Computed values

Formula  Space group  System  Theory  Remark  Result
BaAt<sub>2</sub>  No. 164  -  PBEsol+D3  -  calculated energy band gap 2.80 eV
NbB<sub>2</sub> (niobium diboride)  No. 166  -  PBEsol  -  mean atomic volume 9.7 Å³/atom
Y<sub>4</sub>Zn<sub>2</sub>MgAl  No. 123  1 + 1 superlattice  PBEsol+SOC  -  electronic density of states near the Fermi level (within about 0.4 eV) 0.795 states/eV per atom
ZrSnGe<sub>2</sub>O<sub>8</sub>  No. 65  1 + 1 superlattice  MACE-MPA-0 (machine-learned potential)  -  isotropic shear modulus μ (Hill approximation) 101.2 GPa; VRH Young's modulus 258.5 GPa; Poisson's ratio (Voigt–Reuss–Hill average) 0.277; aggregate compressional wave velocity V<sub>P</sub> 7.448 km/s; transverse acoustic velocity v<sub>T</sub> in polycrystalline form 4.135 km/s; Debye temperature Θ<sub>D</sub> from the average sound velocity 611.1 K
Ni<sub>6</sub>MnBi  No. 225  1 + 1 superlattice  r2SCAN  doubtful: it includes the strain energy of another functional's geometry  formation enthalpy 0.06 eV per atom
CsKCAs<sub>2</sub>  No. 8  3 + 3 superlattice  r2SCAN  doubtful  hole effective mass (harmonic mean over directions) 1.179 m_0
TiCo<sub>2</sub>Cu  No. 123  -  PBEsol  -  net spin moment 0.17 Bohr magnetons per atom
Zr<sub>3</sub>GaC  No. 63  -  r2SCAN  -  formation enthalpy -0.81 eV per atom